Computed values

## free-standing graphene with a Stone-Wales defect and one Br atom
RPBE-D3(0) on r²SCAN+rVV10 geometries results
remark: r2SCAN+rVV10 missed the one such barrier measured; bonds of the sheet break open; the atom probably desorbs more easily than it passes; partly strain, at r2SCAN+rVV10's lattice constant
penetration barrier through the sheet from the landing site: 7.56 eV